Calculated properties

At the r2SCAN+rVV10 level, Ta3W2Sn (P4/nmm, No. 129) shows a volume of 17.9 Å^3/atom.